Calculated properties

formula; space group; case; functional; result
Pb4HgS5; #166; -; MS1; computed Eg (direct) 0.778 eV
Ga4BAs5; #119; ε_[100] = +2%, uniaxial; r²SCAN+D4; "strain energy per atom 3.453 meV atom⁻¹; uniaxial stress (+ tensile, − compressive) 2.653 GPa"
NbGaF6; #225; -; r²SCAN; V/N 22.8 A^3/atom
Co2GaAl; P4/mmm; -; SG4; "electronic density of states near the Fermi level (within about 0.2 eV) 0.583 states/eV per atom; average electron speed at the Fermi level 2.465 10⁵ m/s"